The reaction O-Mg(C5H5)* + H2O2 → O-Mg(OOH)* + CpH (co-reactant's ligand exchange; following O-H* + MgCp2 → O-Mg(C5H5)* + CpH; the grafted Mg is bonded to one O and one OH of the surface) on α-cristobalite SiO2(101) with 4.9 single silanols per nm² (1.63 nm² cell) was studied in r2SCAN+rVV10 (remark: not checked against measurements), where its reactant adsorption energy (negative if bound) equals -0.97 eV, its net energy change from isolated reactants to isolated products equals -0.25 eV, its E(adsorbed products before desorption) − E(separated reactants) equals -0.99 eV and its E_des of the gas-phase product equals 0.74 eV.